First-principles data

Formula	Symmetry	System	Functional	Remark	Result
gas-phase reaction MoCl3(OiPr)2 → MoCl2(OiPr)2 + Cl	-	-	r²SCAN-D4//PBE0-D3(BJ)	-	bond strength as the dissociation enthalpy at T = 298 K 298.6 kJ/mol
dissociation of adsorbed IrH(PF3)4 into adsorbed Ir(PF3)4 and an adsorbed H atom on Si-terminated IrSi(011) (axes b < a < c)	-	-	RPBE//rev-vdW-DF2	this method puts whole depositions too far uphill	reaction energy at infinite separation of the adsorbed species 0.19 eV
a 6-atom Au cluster on bare GaN(10-10)	-	lowest form found, unreacted with the surface	DFT-PBEsol	the same calculation in r2SCAN+rVV10 missed its lab check; a larger cell may hold a lower, longer shape	energy released per atom when isolated adatoms aggregate into the cluster (positive if exothermic) 0.93 eV; E_(N−1) + E1 − EN (adsorbed clusters and isolated adatom) 1.09 eV; formation energy per atom relative to the bulk metal 0.69 eV; mean adsorption energy per atom relative to free atoms (positive = exothermic) 3.04 eV; ΔE of fission into supported clusters of size 4 and 2 0.70 eV; ΔE of fission into supported clusters of size 3 and 3 1.44 eV
Mg-substituted polar orthorhombic ZrO2 with Mg on 3.12% of cation sites and 1.56% of the O sites vacant to compensate it	-	epitaxial constraint: polar phase (111), biaxial strain -1%, orientation of lowest energy for this phase, 1 SQS, Zr31MgO63	DFT (LDA)	not checked against measurements	calculated electronic band gap (counting any defect levels) 3.57 eV
SiF4 adsorbed on Si-terminated TaSi2(10-12)	-	-	detailed balance with unit sticking on r²SCAN+rVV10//rev-vdW-DF2	the same calculation in rev-vdW-DF2 missed its lab check on binding energies	log10(k_des/s⁻¹) at 200 °C 12.5; log10(k_des/s⁻¹) at 300 °C 12.8; log10(k_des/s⁻¹) at 400 °C 12.9
amorphous In-Ga-Zn-O (In:Ga:Zn = 1:1:2)	-	O vacancy holding one H (charge 0; as H on metal; the missing O was bonded to 1 In, 1 Ga and 2 Zn; nearest metals In at 2.0 Å, In at 2.0 Å, Zn at 2.1 Å, Ga at 2.6 Å and Zn at 3.3 Å)	LAK on r²SCAN geometries	not checked against measurements; a learned potential made the glass; it may ionize in a larger cell; this form is never the stable one in HSE06	rms EPR linewidth ΔB_rms (whole pattern, In, Ga and H hyperfine structure) 247.0 mT; rms width of the whole ESR spectrum from In, Ga and H hyperfine coupling with the dominant nucleus omitted 140.2 mT; participation ratio (PR) of the spin density as a fraction of a roughly 160-atom cell 0.079
the reaction Ru(C2H5)Cp(CO)2* → Ru(cyclo[CCHCHCHCH])(C2H5)(CO)2* + H* on Ru(0001) precovered with 1.3 (Cp) per nm²	-	1.59 nm² cell	harmonic transition-state theory on r²SCAN+rVV10//rev-vdW-DF2	the same calculation in rev-vdW-DF2 missed its lab check on clean surfaces' barriers; may be too fast, as any rise to the separated fragments isn't counted	log10 kf(200 °C) in s⁻¹ 12.3; log10 kf(300 °C) in s⁻¹ 12.3; log10 kf(400 °C) in s⁻¹ 12.2; log10 of the unblocked reaction probability per gas-surface encounter at 300 °C (no blocking by the layer) 0.0
gas-phase dissociative electron attachment e⁻ + GaMe3(OMe2) → GaMe2(OMe2)⁻ (as loosely held pieces) + CH3	-	-	r²SCAN-D4//ωB97X-D3(BJ)	not checked against measurements	thermochemical threshold at 0 K 2.41 eV
4H-silicon carbide	P63mc	Mg-on-Si substitution (Mg(Si)), 4H polytype, charge -1, spin 1/2, on the quasi-cubic site of Si, about Cs symmetry, nucleus: C with 4 Si at 1.88 to 1.89 Å, 2.97 Å from the atom with the most spin, mean of 2 alike	r²SCAN on HSE06 geometries	-	local spin population from Voronoi analysis 0.013 electrons
clean InP(110)	-	reaction PH2C(CH3)3(g) → PHC(CH3)3* + H* (dissociative adsorption; PHC(CH3)3 goes to the In atom and H to the P atom) at two bonded surface atoms (bare In and bare P), 1.47 nm² cell	r²SCAN+rVV10	-	saddle-point distance R(P···In) of the bond formed in the reaction 2.56 angstrom; saddle-point distance R(H···P) of the bond formed in the reaction 1.66 angstrom; TS bond length of the scissile P-H bond 1.82 angstrom; TS imaginary frequency (lower bound) 752 1/cm
antipolar orthorhombic (Pbca) ZrO2 with Sn on 25% of the cation sites	-	stress-free, one quasi-random Zr24Sn8O64 cell	r²SCAN+rVV10	-	ECN of Sn 6.9; mean bond distance of Sn to its bonded neighbours 2.132 angstrom; ECN of Zr 6.8; mean bond distance of Zr to its bonded neighbours 2.149 angstrom; ECN of O 3.5; mean bond distance of O to its bonded neighbours 2.143 angstrom
heterophase boundary joining fcc Ir(111) to C11b-structured WSi2(110)	-	ordered bottom → top, 3:1 lateral supercell, strained ≤2.3%, close-packed directions in parallel	RPBE	the same calculation in r2SCAN missed its lab check; an idealized interface	adhesion work of WSi2 atop Ir 4.07 J/m^2
amorphous In-Ga-Zn oxide (In:Ga:Zn = 1:1:4)	-	O atom (bonded to 1 In, 1 Ga and 1 Zn; 3.65 Å from the defect) at an O vacancy holding one H (charge +1; as H on metal; the missing O was bonded to 4 Zn; nearest metals Zn at 1.9 Å, Zn at 2.1 Å, Zn at 2.4 Å, Zn at 2.8 Å and Zn at 2.9 Å)	HSE06 on r²SCAN geometries	such values missed their lab check; a learned potential made the glass; the sign means little, as η is near 1	nuclear quadrupole coupling constant C_Q of ¹⁷O 4.59 MHz
dissociative electron attachment to gas-phase GeF4(OH2) giving GeF3(OH2)⁻ (a weakly bound complex of fragments) + F	-	-	r²SCAN-D4//ωB97X-D3(BJ)	not checked against measurements	thermochemical threshold at 0 K 1.33 eV
amorphous In-Ga-Zn-O (In:Ga:Zn = 2:1:2)	-	In atom (bonded to 5 O at 2.09 to 2.31 Å), defect-free, melt-quenched sample 4	LAK on r²SCAN geometries	such values missed their lab check, which had only other elements; a learned potential made the glass	¹¹⁵In quadrupolar coupling constant C_Q 166 MHz
α-cristobalite SiO2(101) with single silanols (one OH per surface Si) at 4.9 per nm²	-	reaction O-HfCl3* + H2O → O-HfCl2(OH)* + HCl (co-reactant's ligand exchange; following O-H* + HfCl4 → O-HfCl3* + HCl; the grafted Hf is bonded to one O and one OH of the surface), cell cross-section 1.63 nm² parallel to the surface	transition-state theory on rev-vdW-DF2//r²SCAN+rVV10	r2SCAN+rVV10 missed its lab check on barriers; the products lie above the transition state	log10 of the surface reaction rate constant in s⁻¹, starting from the adsorbed state, at 400 °C 7.5